- Al4As3Sb (space group R3m): r2SCAN volume 24.5 Å³/atom